First-principles data

CaHfN2 in R-3m
functional: r2SCAN
computed band gap: 0.91 eV